Calculated properties

Within transition-state theory on r2SCAN+rVV10, bis(ethylcyclopentadienyl)ruthenium adsorbed on a full inhibitor layer of hexamethyldisilazane (bound by SiMe3(NHSiMe3) + H* → SiC3H9* + SiC3H11N; 2.8 per nm²), less one molecule per cell, on amorphous SiO2 with 4.1 OH per nm² (1.45 nm² cell) (remark: not checked against measurements; one patch of a glass that a learned potential made; the slab has a lower form; with estimated vibrations) is found to have an Arrhenius activation energy for molecular desorption (250 °C) of 0.63 eV, a log10 of the pre-exponential factor for molecular desorption in s⁻¹ at 250 °C of 18.2, a log10 of the rate coefficient for molecular desorption in s⁻¹ at 150 °C of 10.7 and a log10 of the rate coefficient for molecular desorption in s⁻¹ at 250 °C of 12.2.